Simulation summary

hydroxylated monoclinic HfO2(-111) surface (2.3 terminal OH/nm², 2.3 bridging OH/nm²), surface Hf atom (bonded to 6 O, and to Cl of the adsorbate; 1.7 Å below the adsorbate-free surface's top heavy atom) beside reacted SiH3Cl (split into SiH3 (on Hf and O) and Cl (on Hf)), coverage 0.76 per nm² / r2SCAN ΔSCF on r2SCAN+rVV10 geometries (remark: its lab check passed, but had no case like this; its calibration, in a metal, may not carry over; other products may be lower; less sure for a transition metal in a compound) / Hf 4f7/2 BE (vs. E_vac of the adsorbate-free surface, one-point calibration to experiment) 21.43 eV